First-principles data

| Crystal | Symmetry | Theory | Result |
|---|---|---|---|
| LaPdAgSi₂ | I4̄m2, tetragonal | r2SCAN | Im ε_inter at ħω = 0.5 eV 14; Im ε_inter at ħω = 0.75 eV 28; Im ε_inter at ħω = 1 eV 22; Im ε_inter at ħω = 1.25 eV 15; Im ε_inter at ħω = 1.5 eV 13; Im ε_inter at ħω = 2 eV 13 |
| LiCeGe₂ | Pnma, orthorhombic | r2SCAN | Im ε_inter at ħω = 3 eV 17; Im ε_inter at ħω = 5 eV 8.3 |
| Pd₅AuTe | P4/mmm, tetragonal | r2SCAN | Im ε_inter at ħω = 0.5 eV 71; Im ε_inter at ħω = 0.75 eV 46; Im ε_inter at ħω = 1 eV 34; Im ε_inter at ħω = 1.25 eV 31; Im ε_inter at ħω = 1.5 eV 25; Im ε_inter at ħω = 2 eV 19 |
| Sc₃RhPd₂Ga₃ | P6̄2m, hexagonal | r2SCAN | Im ε_inter at ħω = 0.5 eV 50; Im ε_inter at ħω = 0.75 eV 42; Im ε_inter at ħω = 1 eV 34; Im ε_inter at ħω = 1.25 eV 28; Im ε_inter at ħω = 1.5 eV 21; Im ε_inter at ħω = 2 eV 19 |
| HfCd | P4/nmm | r2SCAN | Im ε_inter at ħω = 3 eV 20; Im ε_inter at ħω = 5 eV 5.5 |
| Rh₂PdAl₃ | P4/mmm, tetragonal | r2SCAN | Im ε_inter at ħω = 3 eV 7.6; Im ε_inter at ħω = 5 eV 5.4 |
| ZrMn4Si2 | P42/mnm | r2SCAN | Im ε_inter at ħω = 0.5 eV 66; Im ε_inter at ħω = 0.75 eV 44; Im ε_inter at ħω = 1 eV 36; Im ε_inter at ħω = 1.25 eV 31; Im ε_inter at ħω = 1.5 eV 26; Im ε_inter at ħω = 2 eV 20 |
| Ti₄TaIr₅ | P4/mmm, tetragonal | r2SCAN | Im ε_inter at ħω = 3 eV 24; Im ε_inter at ħω = 5 eV 15 |
| Zr6AuZn5 | Immm | r2SCAN | Im ε_inter at ħω = 0.5 eV 55; Im ε_inter at ħω = 0.75 eV 46; Im ε_inter at ħω = 1 eV 35; Im ε_inter at ħω = 1.25 eV 26; Im ε_inter at ħω = 1.5 eV 21; Im ε_inter at ħω = 2 eV 23 |
| Sr₃Au₃In₈ | Immm, orthorhombic | r2SCAN | Im ε_inter at ħω = 0.5 eV 49; Im ε_inter at ħω = 0.75 eV 52; Im ε_inter at ħω = 1 eV 44; Im ε_inter at ħω = 1.25 eV 34; Im ε_inter at ħω = 1.5 eV 25; Im ε_inter at ħω = 2 eV 26 |
| La₂Sn | Pnma, orthorhombic | r2SCAN | Im ε_inter at ħω = 3 eV 14; Im ε_inter at ħω = 5 eV 7.1 |
| TiTa₃Nb₄ | P4/mmm, tetragonal | r2SCAN | Im ε_inter at ħω = 0.5 eV 65; Im ε_inter at ħω = 0.75 eV 30; Im ε_inter at ħω = 1 eV 18; Im ε_inter at ħω = 1.25 eV 15; Im ε_inter at ħω = 1.5 eV 13; Im ε_inter at ħω = 2 eV 11 |